DFT results

V_O in double perovskite WCa3O6 (site 4e at 0.17 0.18 0.45) was studied in DD-RSH-CAM (remark: further charges may be stable), where its (2+/+) defect level above the top of the valence band equals 4.82 eV, its (2+/+) defect level below the bottom of the conduction band equals 1.36 eV, its (+/0) defect level above the top of the valence band equals 4.88 eV and its (+/0) defect level below the bottom of the conduction band equals 1.30 eV.
Within RPA+ on r²SCAN's orbitals, V_Ca migration in CaF2 (fluorite-type, q=-2) (remark: not checked against measurements) is found to have an E_m (shortest jump, 3.85 Å) of 2.31 eV.
F on O's site in Ag6W3O8(TeO3)4 [C2/c] (site 8f at 0.08 0.12 0.95, in equilibrium with the phases into which the crystal would decompose) was studied in r²SCAN with HSE06 band edges, where its formation energy (E_F = E_g/2) equals 0.95 eV.
A neutral Sr vacancy in Sr(NO3)2 [Pa-3] (Sr-rich) was studied in r²SCAN, where its defect formation energy equals 12.06 eV.
A neutral P vacancy in Sr3P3N7 [P2/c] (site 2f at 0.5 0.13 0.25, P-rich) was studied in r²SCAN, where its defect formation energy equals 7.85 eV.
Within r²SCAN, a dilute Cr solute in Mo3Al2C [P4132] (remark: it replaces Mo) is found to have a solution enthalpy at the solid solubility limit of -0.04 eV, a solute misfit volume of -2.5 Å³ per solute atom and a μ_solute of 2.2 μ_B.
A (0001)-oriented surface of layered RhLiO2 (top layer a half layer of Li, then O, from the bulk band edges) was studied in HSE06, where its CBM depth below vacuum equals 0.38 eV.
O_N in monoclinic ordered Ga0.75Al0.25N [No. 6] (site 1b at 0.87 0.5 0.16) was studied in r²SCAN with HSE06 band edges, where its (+/0) defect level above the top of the valence band equals 3.68 eV and its (+/0) defect level below the bottom of the conduction band equals 0.04 eV.
Al_Zn in triclinic InZn3CuS5 [No. 1] (site 1a at 0.0 0.2 0.4, in the growth that favours it most) was studied in r²SCAN with HSE06 band edges, where its E_f(q = +1, E_F = E_VBM) equals -1.00 eV, its E_f(q = 0, E_F = E_VBM) equals 1.15 eV and its E_f(q = -1, E_F = E_VBM) equals 3.55 eV.
Within r²SCAN with HSE06 band edges, La_Sr in beta-HfSrS3 is found to have a (+/0) defect level above the top of the valence band of 2.32 eV and a (+/0) defect level below the bottom of the conduction band of 0.00 eV.
H_i in monoclinic Y2Si2O7 [No. 11] was studied in HSE06, where its (+/-) defect level above the top of the valence band equals 4.22 eV and its (+/-) defect level below the bottom of the conduction band equals 2.85 eV.
Sr6PdPt [Amm2] was studied in r²SCAN+rVV10, where its d_NN(Sr–Pt) equals 3.04 angstrom and its d_NN(Sr–Pd) equals 3.08 angstrom.